DFT results

## interfacial Br at coincident Mo(001)/TiN(001), A = 0.79 nm² per solute, coincidence lattice of 8:9 surface meshes, azimuthal rotation 45°, TiN strained by -0.7% and -0.7%
DFT-PBEsol results
remark: not checked against measurements; an idealized interface, with no sites tried inside the TiN
segregation energy from a substitutional site in bulk Mo (negative if bound) (most stable site): -2.44 eV

## α-AlF3(01-12) with one extra AlF3 formula unit, ligand transfer F* + B(CH3)3 → CH3* + BF(CH3)2, which hands CH3 to the added Al atom (originally bonded to 5 F), lateral cell area of 1.92 nm²
transition-state theory on ωB97M-V//r2SCAN+rVV10 results
remark: r2SCAN+rVV10 missed its lab check on barriers; a higher saddle may lie on the way; the saddle covers only a later part of the step
log10 of the rate of crossing the barrier in s⁻¹ (from the gas at 1 Torr, per free site, 150 °C): -7.9
log10 of the rate of crossing the barrier in s⁻¹ (from the gas at 1 Torr, per free site, 250 °C): -6.2
log10 of the rate of crossing the barrier in s⁻¹ (from the gas at 1 Torr, per free site, 350 °C): -5.0
log10 of the rate constant of crossing the barrier in s⁻¹ (from the adsorbed state, 150 °C): -3.0
log10 of the rate constant of crossing the barrier in s⁻¹ (from the adsorbed state, 250 °C): 0.1
log10 of the rate constant of crossing the barrier in s⁻¹ (from the adsorbed state, 350 °C): 2.2

## a-GaZnO (Ga:Zn = 1:1), Zn atom (with a share of the trapped electrons; neighbours O at 1.96, 2.01 and 2.13 Å; nearest metal Zn at 2.41 Å; 2.05 Å from the defect) at an O vacancy with one H 2.2 Å away (charge -1; as H on metal; the missing O was bonded to 1 Ga and 3 Zn; the metals nearest to the vacant site are Zn at 1.5 Å, Zn at 1.9 Å, Zn at 2.1 Å, Ga at 2.3 Å and Ga at 3.4 Å)
LAK ΔSCF on r2SCAN geometries results
remark: not checked against measurements; a learned potential made the glass; the structure isn't a minimum in HSE06; metals trap two of the electrons; without the cell's charged background, about 0.2 eV higher per unit of positive charge
core-level Zn 2p binding-energy shift (relative to its element's mean in the defect-free film): -0.19 eV

## cyclo[CH(CH3)CH2CH2CH2CH2] adsorbed on Rh(100)
RPBE//rev-vdW-DF2 results
remark: the same calculation in rev-vdW-DF2 missed its lab check
adsorption energy (negative if bound): 0.32 eV
formation energy (against CH4(g) and H2(g)): 5.17 eV

## monoclinic As2Se3 (P21/c), Pt on As's site, on the 4e site with 3 Se neighbours at a mean 2.42 Å
r2SCAN+rVV10 results
remark: the spin is unsure
unpaired electrons (charge +1): 0.0
unpaired electrons (charge 0): 1
unpaired electrons (charge -1): 0.0
unpaired electrons (charge -3): 0.0
local moment on the Pt atom (charge 0, in its PAW sphere): 0.33 μB

## bixbyite In2O3(111) with a bridging hydroxyl coverage of 3.4 OH/nm², reaction O-InMe2* + OH → O-InMe(OH)* + Me (ligand's substitution by a radical; following O-H* + InMe3 → O-InMe2* + CH4; the grafted In is bonded to one O and one OH of the surface), 1.78 nm² slab cell
HSE06-D3(BJ)//r2SCAN+rVV10 results
remark: not checked against measurements; the surface has already gained unpaired spins
adsorption energy before reaction (negative if bound): -1.01 eV

## amorphous InGaZnO4 (cooled at 3 K/ps), Zn atom (bonded to 4 O; 3.04 Å from the defect) at interstitial H (charge +1; as a hydroxyl; nearest metals Ga at 2.4 Å, Zn at 2.5 Å, In at 2.9 Å, Zn at 3.0 Å and Ga at 3.3 Å)
HSE06 on r2SCAN geometries results
remark: such values missed their lab check; a learned potential made the glass
quadrupole coupling C_Q of ⁶⁷Zn: -17.0 MHz

## TiF4 adsorbed on the F-precovered Si-terminated C54-TiSi2(111) surface (13.2 F/nm²), simulation cell of 1.36 nm² in the surface plane
optB88-vdW//rev-vdW-DF2 results
remark: the same calculation in rev-vdW-DF2 missed its lab check on clean surfaces; the surface itself rearranges; the layer rearranges into a lower form than its reference; an adsorbed state may be short-lived; the layer has a lower arrangement that the search missed; the search may have missed a lower arrangement of the layer; may include a further rebuilding of the surface; the layer is metastable
adsorption energy (negative if bound): -0.46 eV
change in adsorption energy from the clean surface (positive if weaker): -0.15 eV

## a-InGaZnO (In:Ga:Zn = 2:1:1), In atom (with a share of the trapped electrons; neighbours O at 2.13, 2.15 and 2.16 Å; nearest metal Ga at 2.64 Å; 1.73 Å from the defect) at an O vacancy with one H 2.3 Å away (charge -1; as H on metal; the missing O was bonded to 1 In and 2 Ga; the metals nearest to the vacant site are Ga at 1.7 Å, In at 1.7 Å, Ga at 2.2 Å, Zn at 3.2 Å and In at 3.2 Å)
LAK ΔSCF on r2SCAN geometries results
remark: not checked against measurements; a learned potential made the glass; it may ionize in a larger cell; metals trap two of the electrons, and in HSE06 such forms are almost never as stable as charge +1; without the cell's charged background, about 0.2 eV higher per unit of positive charge
core-level In 3d binding-energy shift (relative to its element's mean in the defect-free film): -0.46 eV

## amorphous GeS2, one triplet O2 molecule, at one cell's lowest site, centred 3.74 Å from the nearest atom of the undisturbed glass, closest contact O to S 3.37 Å
r2SCAN on r2SCAN+rVV10 geometries results
remark: not checked against measurements; a learned potential made the glass; the search can miss sites where the gas takes an electron or reacts
solution energy (from the free gas, negative if bound): -0.09 eV

## SiH2Cl2 adsorbate on Si-terminated Mo3Si(110) bearing 14.8 F atoms nm⁻², simulation cell of 1.35 nm² in the surface plane
rev-vdW-DF2 results
remark: the surface itself rearranges; the layer rearranges into a lower form than its reference; it may split as it lands; may include a further rebuilding of the surface
net Bader charge on the adsorbate: 0.03 e
work function change on adsorption: -0.17 eV
highest harmonic wavenumber of the adsorbate: 2227 cm-1

## a-InGaZnO (In:Ga:Zn = 2:1:3), In atom (bonded to 6 O; 3.67 Å from the defect) at interstitial H (charge -1; as H on metal; nearest metals Zn at 1.7 Å, In at 1.9 Å, Zn at 2.9 Å, Zn at 3.4 Å and Ga at 3.5 Å)
DFT-r2SCAN results
remark: such values missed their lab check, which had only other elements; a learned potential made the glass; usually not the lowest form at this charge; includes a lasting rearrangement of the glass
quadrupole coupling C_Q of ¹¹⁵In: -115 MHz
field-gradient asymmetry η: 0.39